Calculated properties

With r2SCAN+D3(BJ), we obtain for Y₄InS₃ (I4/mmm) a formation energy of -1.9 eV per atom.
With DFT-PBEsol, we obtain for Sr₄Zn₂N₂AsP (Pm) a formation energy of -0.9 eV per atom.